First-principles data

When Y4AsTe2S (P2/m) is calculated with r2SCAN+rVV10, the centre of gravity of the occupied Te 5s states with respect to the Fermi energy is -12.52 eV, the number of electrons in occupied 5p states per Te atom is 4.6, the centre of gravity of the occupied Te 5p states with respect to the Fermi energy is -4.12 eV, the number of electrons in occupied 3p states per S atom is 4.6 and the centre of gravity of the occupied S 3p states with respect to the Fermi energy is -5.54 eV.
We ran DFT (r2SCAN) on BaHf2CuAs4 (Cmcm) and found that its centre of gravity of the occupied As 4s states with respect to the Fermi energy is -10.68 eV, its number of electrons in occupied 4p states per As atom is 4.1 and its centre of gravity of the occupied As 4p states with respect to the Fermi energy is -2.60 eV.
When La3AsS2 (Immm) is calculated with r2SCAN+rVV10, the centre of gravity of the occupied As 4p states with respect to the Fermi energy is -2.71 eV, the number of electrons in occupied 3p states per S atom is 4.5 and the centre of gravity of the occupied S 3p states with respect to the Fermi energy is -4.53 eV.
When La2CuSbS6 (P21/c) is calculated with DFT (r2SCAN), the centre of gravity of the occupied Sb 5s states with respect to the Fermi energy is -10.22 eV, the number of electrons in occupied 5p states per Sb atom is 2.4, the number of electrons in occupied 3p states per S atom is 4.7 and the centre of gravity of the occupied S 3p states with respect to the Fermi energy is -2.79 eV.
When La2SnAs (Cmcm) is calculated with r2SCAN+rVV10, the centre of gravity of the occupied Sn 5p states with respect to the Fermi energy is -2.07 eV, the number of electrons in occupied 4s states per As atom is 1.5, the centre of gravity of the occupied As 4s states with respect to the Fermi energy is -10.14 eV, the number of electrons in occupied 4p states per As atom is 3.8 and the centre of gravity of the occupied As 4p states with respect to the Fermi energy is -2.18 eV.
We ran r2SCAN+rVV10 on La4PS3 (I4/mmm) and found that its centre of gravity of the occupied S 3p states with respect to the Fermi energy is -4.55 eV.
We ran DFT (r2SCAN) on ScMn2BC (Cmcm) and found that its centre of gravity of the occupied C 2p states with respect to the Fermi energy is -3.54 eV.
When Ta2PtSe4S2 (C2/m) is calculated with r2SCAN+rVV10, the centre of gravity of the occupied S 3p states with respect to the Fermi energy is -3.58 eV.
We ran DFT (r2SCAN) on Li3Ce3TiS8 (R-3m) and found that its centre of gravity of the occupied S 3p states with respect to the Fermi energy is -3.27 eV.
When RbNiPu2Se4 (Cmcm) is calculated with r2SCAN+rVV10, the centre of gravity of the occupied Pu 5f states with respect to the Fermi energy is -0.98 eV, the number of electrons in occupied 4p states per Se atom is 4.6 and the centre of gravity of the occupied Se 4p states with respect to the Fermi energy is -3.35 eV.
When Tl3BiPo (P21/m) is calculated with r2SCAN+rVV10, the centre of gravity of the occupied Bi 6p states with respect to the Fermi energy is -2.68 eV, the number of electrons in occupied 6p states per Po atom is 4.2 and the centre of gravity of the occupied Po 6p states with respect to the Fermi energy is -2.54 eV.
We ran r2SCAN+rVV10 on Cs2Au2UTe4 (C2/m) and found that its centre of gravity of the occupied U 5f states with respect to the Fermi energy is -0.77 eV, its number of electrons in occupied 5s states per Te atom is 1.8, its centre of gravity of the occupied Te 5s states with respect to the Fermi energy is -11.14 eV, its number of electrons in occupied 5p states per Te atom is 4.6 and its centre of gravity of the occupied Te 5p states with respect to the Fermi energy is -2.40 eV.
When MnNb4C2S4 (P2/m) is calculated with DFT (r2SCAN), the centre of gravity of the occupied S 3p states with respect to the Fermi energy is -4.38 eV.
We ran DFT (r2SCAN) on Pb8Te (I4/mmm) and found that its centre of gravity of the occupied Te 5p states with respect to the Fermi energy is -2.67 eV.
When La3P2Se (P-3m1) is calculated with r2SCAN+rVV10, the centre of gravity of the occupied Se 4p states with respect to the Fermi energy is -4.07 eV.
When K2Tl2Te2S (C2/m) is calculated with r2SCAN+rVV10, the centre of gravity of the occupied Te 5s states with respect to the Fermi energy is -10.83 eV, the number of electrons in occupied 5p states per Te atom is 4.6, the centre of gravity of the occupied Te 5p states with respect to the Fermi energy is -2.08 eV, the number of electrons in occupied 3p states per S atom is 4.9 and the centre of gravity of the occupied S 3p states with respect to the Fermi energy is -2.37 eV.
We ran r2SCAN+rVV10 on Y8Ge3AsTe3 (R-3m) and found that its centre of gravity of the occupied As 4s states with respect to the Fermi energy is -11.00 eV, its number of electrons in occupied 4p states per As atom is 4.0, its centre of gravity of the occupied As 4p states with respect to the Fermi energy is -2.91 eV, its number of electrons in occupied 5s states per Te atom is 1.6, its centre of gravity of the occupied Te 5s states with respect to the Fermi energy is -12.23 eV and its number of electrons in occupied 5p states per Te atom is 4.6.
We ran r2SCAN+rVV10 on In2Te3 (P-3m1) and found that its centre of gravity of the occupied Te 5p states with respect to the Fermi energy is -2.13 eV.
We ran DFT (r2SCAN) on In4GaBi (Immm) and found that its centre of gravity of the occupied Ga 4p states with respect to the Fermi energy is -4.24 eV, its number of electrons in occupied 6s states per Bi atom is 1.8, its centre of gravity of the occupied Bi 6s states with respect to the Fermi energy is -10.61 eV, its number of electrons in occupied 6p states per Bi atom is 3.1 and its centre of gravity of the occupied Bi 6p states with respect to the Fermi energy is -2.71 eV.
We ran DFT (r2SCAN) on Y4AsS3 (I4/mmm) and found that its centre of gravity of the occupied S 3p states with respect to the Fermi energy is -5.47 eV.
When Y4AsPS2 (P2/m) is calculated with DFT (r2SCAN), the centre of gravity of the occupied P 3p states with respect to the Fermi energy is -3.41 eV, the number of electrons in occupied 3p states per S atom is 4.7 and the centre of gravity of the occupied S 3p states with respect to the Fermi energy is -5.24 eV.
When Ag2AlTe3 (Cc) is calculated with r2SCAN+rVV10, the centre of gravity of the occupied Te 5p states with respect to the Fermi energy is -2.52 eV.
We ran r2SCAN+rVV10 on La6Bi3SbSe2 (C2/m) and found that its centre of gravity of the occupied Bi 6p states with respect to the Fermi energy is -2.23 eV, its number of electrons in occupied 5s states per Sb atom is 1.5, its centre of gravity of the occupied Sb 5s states with respect to the Fermi energy is -9.28 eV, its number of electrons in occupied 5p states per Sb atom is 3.7, its centre of gravity of the occupied Sb 5p states with respect to the Fermi energy is -2.51 eV and its number of electrons in occupied 4p states per Se atom is 4.6.
We ran r2SCAN+rVV10 on HgGaBr (P3m1) and found that its centre of gravity of the occupied Br 4p states with respect to the Fermi energy is -4.26 eV.